Simulation summary

compound, space group, case, functional, remark, result
tetragonal Fe4Si, "I4/m, No. 87", -, r²SCAN, -, volumetric mass density 7.19 g/cm³; signed distance to the hull of all other phases (positive above) 61 meV atom⁻¹; cohesive energy (E_coh) 4.79 eV/atom; Fermi-level density of states 0.47 per eV per atom
cubic La3YO(110) surface, "Pm-3m, No. 221", -, r2SCAN+rVV10, perhaps lowered by a distortion, surface energy per unit area 1.12 J/m²
orthorhombic In2TiO5, "Pnma, No. 62", -, Boltzmann equation in r2SCAN, -, "coherence fraction κC/(κP + κC) at 300 K from r2SCAN BTE calculations 15.09 %; r2SCAN Boltzmann-equation mean phonon linewidth relative to frequency at 300 K 3.47 %; r2SCAN BTE lattice thermal conductivity at 300 K, averaged over x, y and z 5.25 W/mK; average lattice thermal conductivity at 300 K for a grain size of 20 nm (r2SCAN) 2.45 W/mK"
tetragonal Sc2AlSi2, "P4/mbm, No. 127", -, r2SCAN+rVV10, -, volumetric mass density 3.33 g/cm³; signed distance to the hull of all other phases (positive above) -26 meV atom⁻¹; cohesive energy (E_coh) 5.12 eV/atom; Fermi-level density of states 0.31 per eV per atom
monoclinic ScSbS3, "P2_1/m, No. 11", -, HSE06 with spin-orbit coupling, -, difference between the direct and fundamental band gaps (HSE06+SOC) 0.38 eV; decrease in the HSE06 bandgap on including SOC 0.02 eV
Ti5Sn2C3, R-3m, -, "Ziman's formula (on r2SCAN's electron-phonon coupling, with PBEsol's spin-orbit correction)", -, "relative increase in electron-phonon resistivity with temperature at 300 K in r²SCAN (spin-orbit correction included, if any) 0.433 % per K"
tetragonal Sr2GdCu2NbO8, "I4/mcm, No. 140", -, r2SCAN+U, -, frequency of the lowest-lying optic mode at the zone centre -88 cm⁻¹
rhombohedral ordered Cd0.8Zn0.2Te, "R3m, No. 160", -, r2SCAN+rVV10, -, enthalpy of formation -0.51 eV/atom
α2-Ti3Al, -, -, r²SCAN, -, "electron–phonon coupling constant times mean square phonon energy (r2SCAN, including any spin–orbit correction) 144 meV²; logarithmic average phonon frequency ω_log in r2SCAN, including any spin-orbit correction 22.8 meV"
tetragonal Tl2BeSnTe4, "I-42m, No. 121", -, HSE06, -, theoretical minimum direct band gap 0.95 eV
monoclinic Mg4VO5, "C2/m, No. 12", temperature: 300, Boltzmann equation in r2SCAN+U, -, mode-averaged phonon linewidth normalized by frequency at 300 K in r2SCAN with a Hubbard U correction 0.7 %; off-diagonal share of the phonon thermal conductivity at 300 K in an r2SCAN+U BTE calculation 1.84 %
triclinic Cu2InAlSeS3, "P1, No. 1", -, r²SCAN, -, enthalpy of formation -0.76 eV/atom
Chevrel-phase NaMo6Se8, -, -, r²SCAN, -, enthalpy of formation -0.71 eV/atom
tetragonal Mg2CdZnSe4, "I-42m, No. 121", -, "AMSET without the carriers' screening of phonons (r2SCAN's bands fitted to HSE06's, with spin-orbit coupling)", -, "fraction of electron scattering due to polar phonons in the pure crystal at 900 K 96 %; n-type power factor anisotropy at 900 K (AMSET, best-axis peak over worst-axis value at the same doping) 1.1; maximum n-type power factor along the best axis at 900 K (AMSET) 4.3 μW/(cm K²); AMSET n-type conductivity at 900 K for n = 10¹⁹ cm⁻³ 70 S/cm; AMSET-calculated mobility at 900 K for an electron concentration of 10¹⁹ cm⁻³ 44 cm2/V·s"
rhombohedral ZnAlSbTe, "R3m, No. 160", -, DD-r2SCANH with spin-orbit coupling, -, DD-r²SCANH Eg(min. direct) − Eg(fundamental) 0.00 eV
trigonal CdGe2I6, "P-31m, No. 162", -, r2SCAN+rVV10, -, volumetric mass density 5.27 g/cm³; signed distance to the hull of all other phases (positive above) 5 meV atom⁻¹; cohesive energy (E_coh) 2.46 eV/atom
orthorhombic ScGeSi, "Cmcm, No. 63", -, r²SCAN, -, volume 17.7 Å^3/atom
orthorhombic V2WCr, "Immm, No. 71", -, r²SCAN, -, volumetric mass density 10.49 g/cm³; signed distance to the hull of all other phases (positive above) 54 meV atom⁻¹; cohesive energy (E_coh) 5.19 eV/atom; Fermi-level density of states 0.97 per eV per atom
hexagonal Zr5Al3C, "P6_3/mcm, No. 193", -, r²SCAN, -, volume 18.7 Å^3/atom
orthorhombic Tb3Ni4Si4, "Immm, No. 71", -, r2SCAN with the coupling to phonons, -, "γ (r2SCAN, with SOC correction if any) 25.77 mJ/(mol K²)"
BaSc2O2, I4/mmm, -, "r2SCAN+rVV10, for the best-conducting or the mean polarisation", above a zero of ε1 at 0.24 eV that is too damped to count, energy of the first plasmon for the polarisation of highest conductivity or averaged over polarisations 11.46 eV
monoclinic ordered Mg0.25Zn0.75O, "Cm, No. 8", -, "r2SCAN, of the electrons alone, at long wavelengths", -, optical birefringence 0.017; index of refraction (n) 1.954
rhombohedral Bi2Sb2Te3Se3, "R3m, No. 160", "temperature: 600, bands: hse06", "Boltzmann transport with scattering in proportion to the density of states (r2SCAN's bands fitted to HSE06's, with spin-orbit coupling)", -, "thermoelectric power of the undoped compound at 600 K, with relaxation time inversely proportional to the density of states -36 μV K⁻¹"
cubic CoNi3Si8(111) surface, "Pm-3m, No. 221", no spin, r²SCAN, -, work function φ 4.83 eV